Simulation summary

We ran r2SCAN meta-GGA on Ag4Mg5Tl (space group P4/mmm) (+4.5% biaxial strain in the (001) plane) (remark: doubtful) and found that its extinction coefficient at 589 nm is 4.721.
We ran optB88-vdW on TiZrTaSe6 (space group P3m1) and found that its theoretical band gap is 0.0 eV.
We ran DFT (PBEsol) on ZrCrAl6 (space group P4/mmm) (remark: without LO-TO splitting) and found that its highest zone-center phonon is 365 cm-1.
We ran DFT (PBEsol) on RbMg4Sb3 (space group P4/mmm) and found that its formation energy is -0.5 eV/atom.